Calculated properties

formula; space group; functional; result
Cu₃TaTe₄; No. 215; DFT-r2SCAN; "density 6.91 g/cm³; energy above competing phases -96 meV/atom; cohesive energy 3.92 eV/atom"
CrMnB; Fddd; DFT-PBE; formation energy -0.39 eV per atom